Computed values

[GGA-PBEsol] (111)-oriented diamond cubic Si surface in Fd-3m, No. 227, H-capped slab of thickness 15.7 Å: film thickness t between the outermost non-hydrogen atom centers = 13.27 angstrom, closest contact distance among atoms other than hydrogen = 2.344 angstrom
[GGA-PBEsol] SiSn in P63/mmc, (0001) surface, 20.7 Å film, hydrogen-capped: film thickness t between the outermost non-hydrogen atom centers = 17.81 angstrom, closest contact distance among atoms other than hydrogen = 2.342 angstrom